Compound  Symmetry  System  Method  Result
orthorhombic BaLaSiGe  No. 36  -  MACE-MPA-0 (machine-learned potential)  transverse speed of sound in a polycrystal 2.125 km/s; elastic Debye temperature 227.0 K
cubic Laves phase NbCo₂  -  niobium-site magnesium, site fraction 1/8  HSEsol  density of states within about 0.4 eV of the Fermi level 0.529 states/eV per atom; spin polarisation near the Fermi level -2.23 %; net spin moment of the cell 34.88 μB; largest spin moment on one atom 2.179 μB